(001) HgAg surface (Pmma, orthorhombic); r2SCAN; surface energy per unit area: 0.48 J/m²
(331) MgCu2-type Pd$_2$Ba surface; PBE; surface energy per unit area: 0.80 J/m²
(112) ZrYTe surface (I4/mmm, tetragonal); r²SCAN+rVV10; surface energy per unit area: 1.29 J/m²
(001) AuSc$_2$ surface (Pnma, orthorhombic); r2SCAN; surface energy per unit area: 1.51 J/m²
(211) CsNO$_2$ surface (Imm2, orthorhombic); r²SCAN+rVV10; surface energy per unit area: 0.18 J/m²
(331) PdYPo surface (F$\bar{4}$3m, cubic); r²SCAN+rVV10; surface energy per unit area: 0.68 J/m²
(110) Ni$_4$AcCa surface (F$\bar{4}$3m, cubic), another cut, no spin; r2SCAN; surface energy per unit area: 1.17 J/m²
layered LiCoO2 (R-3m), (10-14) surface, no spin; r2SCAN; surface energy per unit area: 1.39 J/m²
CaPb3 (Pm-3m), (110) surface; r²SCAN+rVV10; surface energy per unit area: 0.69 J/m²
(001) HfLiGe surface (P4/nmm, tetragonal), another cut; PBE; surface energy per unit area: 1.10 J/m²
(0001) Sn$_2$TlAs$_2$ surface (R$\bar{3}$m, rhombohedral), another cut; r²SCAN+rVV10; surface energy per unit area: 0.52 J/m²
(10$\bar{1}$1) SnHf$_2$N MAX phase surface (P6$_3$/mmc, hexagonal); r2SCAN; surface energy per unit area: 1.35 J/m²
(100) ThDyAsS$_2$ surface (Pnma, orthorhombic); r2SCAN; surface energy per unit area: 1.28 J/m²
fluorite-type LaH2 (Fm-3m), (110) surface; r²SCAN+rVV10; surface energy per unit area: 1.05 J/m²
(10$\bar{1}$1) Au$_3$P$_2$ surface (R$\bar{3}$m, rhombohedral); r2SCAN; surface energy per unit area: 0.93 J/m²
OsAl12 (Im-3), (110) surface; r2SCAN; surface energy per unit area: 1.06 J/m²
(100) PaSb surface (Fm$\bar{3}$m, cubic); r2SCAN; surface energy per unit area: 0.83 J/m²
(001) AuPt$_2$Cs surface (C2/m, monoclinic); r2SCAN; surface energy per unit area: 0.30 J/m²
(110) CaNaP surface (F$\bar{4}$3m, cubic); r²SCAN+rVV10; surface energy per unit area: 0.75 J/m²
(100) rock-salt LuSe surface; PBE; surface energy per unit area: 0.32 J/m²
(100) Pt$_2$CuS$_4$ surface (Fd$\bar{3}$m, cubic); r2SCAN; surface energy per unit area: 0.57 J/m²
LaRu3Si2 (P6/mmm), (11-21) surface; r2SCAN; surface energy per unit area: 1.77 J/m²
(100) Pd$_4$P surface (Cmmm, orthorhombic); r2SCAN; surface energy per unit area: 1.41 J/m²
(0001) Bi$_2$LiTe$_4$ surface (R$\bar{3}$m, rhombohedral); r2SCAN; surface energy per unit area: 0.07 J/m²
(010) Zr$_2$Hf surface (C2/m, monoclinic); r2SCAN; surface energy per unit area: 1.94 J/m²
LiIr2Al (Fm-3m), (331) surface; r2SCAN; surface energy per unit area: 2.33 J/m²
(111) diamond cubic Si surface (Fd$\bar{3}$m, cubic); r2SCAN; surface energy per unit area: 1.77 J/m²; vs measured: surface energy = 1.2 J/m² (single crystal, (111) face, low temperature, cleavage)
(111) CsCl-type CuSc surface; r2SCAN; surface energy per unit area: 1.55 J/m²
(103) ThSi2-type YbSi$_2$ surface; r²SCAN+rVV10; surface energy per unit area: 1.18 J/m²
(001) MgNa$_2$F$_4$ surface (I4/mmm, tetragonal); r2SCAN; surface energy per unit area: 0.47 J/m²
(201) CuSrC surface (C2/m, monoclinic); r2SCAN; surface energy per unit area: 0.63 J/m²
Hf3Rh4Cd2 (I4/mmm), (001) surface; r²SCAN+rVV10; surface energy per unit area: 1.01 J/m²